Computed values

LAK on r2SCAN geometries run on amorphous InGaZnO₄ cooled from the melt at 270 K/ps, Ga atom (bonded to 4 O; 4.00 Å from the defect) at an O vacancy (charge 0; the missing O was bonded to 2 In and 2 Zn; nearest metals Zn at 1.5 Å, Zn at 1.9 Å, In at 1.9 Å, In at 2.4 Å and Ga at 3.5 Å) (remark: such values missed their lab check; a learned potential made the glass) finished: quadrupole coupling C_Q of ⁷¹Ga = -17.5 MHz
r2SCAN meta-GGA run on one added water molecule (whole or as two hydroxyls) in amorphous In-Ga-Zn oxide (In:Ga:Zn = 2:1:2), mean over sites beside voids, Fermi level at the conduction band minimum, against water vapour (remark: a learned potential made the glass; not checked against measurements, and a related check on crystals missed; without dispersion) finished: formation energy (charge 0, as two hydroxyls) = -0.98 eV, formation energy (charge 0, as a whole molecule) = -0.76 eV
r2SCAN on r2SCAN+rVV10 geometries run on amorphous SiO₂ with 4.1 Si-CH₃ groups/nm², reacted H2O2 (split into OH (on Si) and CH4O (with CH3 from the slab, with no bond to the surface)), at a coverage of 0.69/nm² (remark: one small patch, and a learned potential made the glass; other products may be lower) finished: shift of the vacuum level by the adsorbate (relative to the adsorbate-free surface) = 0.21 eV
DD-RSH-CAM run on HfSiO4 (I41/amd), Sb on Hf's site finished: distance from the Sb atom to its nearest neighbour, O (charge +1) = 2.04 Å, displacement of the Sb atom from the lattice site (charge +1) = 0.00 Å, distance from the Sb atom to its nearest neighbour, O (charge -1) = 2.23 Å, displacement of the Sb atom from the lattice site (charge -1) = 0.00 Å
CCSD(T)//PBE0-D3(BJ) run on gas-phase reaction GeCl3(OCH2CF3) → GeCl3 + OCH2CF3 (remark: not checked against measurements) finished: bond dissociation enthalpy at 298 K = 371.3 kJ/mol
r2SCAN meta-GGA run on A-type lanthanum oxide, hydrogen in an interstitial position, overall spin moment 1 μB when the defect charge is 0, 0 μB when it is -1, metastable arrangement when it is 0 (remark: one charge is never the lowest (negative U); the host also self-traps holes; from an extrapolated curve; such barriers missed their lab check, and real ones can be far lower) finished: classical capture barrier from the configuration-coordinate curves (hole capture at charge -1) = 0.01 eV, Marcus capture barrier (hole capture at charge -1) = 0.00 eV
r2SCAN molecular dynamics run on Si2N2O, recoiling O atom, sinoite structure, axes c < b < a, bonded to 2 Si, 200-atom cell at 0 K, kicked along [-0.25 0.08 -1], 75° from pointing at a bonded neighbour, on a line that passes 0.5 Å from the Si atom 4.8 Å ahead, one trajectory after a recoil of 10.9 eV finished: kinetic energy of the struck atom (at 2.94 fs) = 10.23 eV, kinetic energy of the struck atom (at 3.92 fs) = 9.82 eV, kinetic energy of the struck atom (at 5.91 fs) = 8.87 eV, kinetic energy of the struck atom (at 9.01 fs) = 7.21 eV, kinetic energy of the struck atom (at 12.38 fs) = 5.36 eV, kinetic energy of the struck atom (at 19.06 fs) = 2.56 eV
scalar-relativistic ωB97M-V run on single gas-phase pair of neutral Cl and Ge atoms, lowest-energy state found, with respect to the isolated atoms (remark: not checked against measurements) finished: interaction energy (0.2 Å apart) = 10199.1 eV, interaction energy (0.25 Å apart) = 6290.9 eV, interaction energy (0.3 Å apart) = 4059.1 eV, interaction energy (0.35 Å apart) = 2751.4 eV, interaction energy (0.4 Å apart) = 1951.6 eV, interaction energy (0.45 Å apart) = 1436.3 eV